Calculated properties

Within r²SCAN, Fe2Co (P-3m1, #164) (under biaxial strain of +1.5% in the (0001) plane) (remark: without LO-TO splitting) is found to have a top zone-centre optical mode of 304 cm⁻¹. ilmenite cadmium metastannate (R-3, #148) (uniaxial strain ∥ [11-20]: +1.5%) was studied in r2SCAN+D3(BJ) (remark: without LO-TO splitting), where its top zone-centre optical mode equals 626 cm⁻¹. Within PET-MAD-S 1.6 (machine-learned potential), Y2ScInN4 (Pmmm, #47) (remark: without LO-TO splitting) is found to have a top zone-centre optical mode of 598 cm⁻¹. Within rev-vdW-DF2, trigonal selenium (P3121, #152) (shear strain of +1.12% between the [0001] and [1-100] directions) (remark: without LO-TO splitting) is found to have a top zone-centre optical mode of 204 cm⁻¹. Experimentally, unstrained Se (trigonal, P3121) has a highest zone-centre phonon of 29.5 meV (A1 mode, Raman). Within SevenNet-0 (machine-learned potential), defect chalcopyrite manganese thiogallate (under biaxial strain of -3% in the (001) plane) (remark: without LO-TO splitting) is found to have a top zone-centre optical mode of 316 cm⁻¹. Within GGA-PBEsol, Sc2IrPd (P4/mmm, #123) (remark: doubtful: differences from other cells or methods may come from unequal k-meshes, smearings or other settings; without LO-TO splitting) is found to have a top zone-centre optical mode of 298 cm⁻¹. digallium pentatelluride (I4/m, #87) was studied in r²SCAN (remark: without LO-TO splitting), where its top zone-centre optical mode equals 233 cm⁻¹. Within PET-MAD-S 1.6 (machine-learned potential), Mg2AuSn (P4/mmm, #123) (remark: without LO-TO splitting) is found to have a top zone-centre optical mode of 241 cm⁻¹.